First-principles data

r²SCAN+rVV10 gives the band of the Si-C stretch of CH3 bonded to Si (mixed with the skeletal bend at Si bonded to C, two N and O; one mode per cell) at the reacting site after the step O-H* + SiMe2(NMe2)2 → O-SiMe(NMe2)2* + CH4 on amorphous SiO2 surface model (OH coverage = 4.1 nm⁻²) (1.5 nm² surface cell) (remark: one small patch, and a learned potential made the glass; the product may have lower forms) a relative contribution of the named vibration to the band of 61 %.